First-principles data

Crystal; System; Theory; Remark; Result
bixbyite indium oxide; O-site vacancy paired with a Mg-on-In substitution, charge +2, spin 1/2, on the In site with 6 O at a mean 2.19 Å, about C1 symmetry, nucleus: In with 6 O at 2.17 to 2.19 Å, 3.68 Å from the atom with the most spin; hybrid DFT (HSE06); the isotropic part lacks core polarization; "smallest-magnitude principal component of the indium-115 hyperfine interaction -46.7 MHz; intermediate-magnitude principal value of the ¹¹⁵In hyperfine tensor -47.0 MHz; A(¹¹⁵In) principal value (largest in magnitude) -49.7 MHz"
gas-phase reaction Ir(MeCp)(cod) → IrH(cod) + cyclo[C(CH2)CHCHCHCH]; cod: 1,5-cyclooctadiene; transition-state theory on CCSD(T)//PBE0-D3(BJ) with Lindemann falloff; "the same calculation in ωB97M-V missed its lab check on main-group rates; the saddle lies below the separated products"; common logarithm of the gas-phase rate coefficient in s⁻¹ at 300 °C, N2 pressure 100 Pa -16.6
first transition state in the aqueous cleavage of the Si-Si bond of Si(OH)3-SiH3 (a cluster model of silicon) by NH3; "3 further explicit waters, etchant at 1 mol/L, associative path; at this point: Si-N forms"; B3LYP-D4/C-PCM; -; "distance between the central Si and the leaving Si 2.335 Å; imaginary frequency magnitude 115 cm-1; forming Si–N bond distance 2.454 Å; entering group–reaction centre–leaving group angle 79 deg"
intermediate of the gas-phase protolysis Ru(EtCp)(dmpd) + HI → Ru(EtCp)I + Hdmpd; "singlet, whose only reacting bonds are the old Ru-C and the new H-C; Hdmpd: 2,4-dimethyl-1,3-pentadiene, dmpd: 2,4-dimethylpentadienyl"; ωB97X-D3(BJ); -; "d(Ru–C) for the bond broken by the reaction 2.13 Å; Ru-C Mayer bond order (bond broken by the reaction) 2.56; d(H–I) for the bond broken by the reaction 2.60 Å; H-I Mayer bond order (bond broken by the reaction) 0.20; r_Ru–I (bond formed during the reaction) 4.04 Å; Mayer bond order (MBO) of the Ru–I bond created during the reaction 0.08"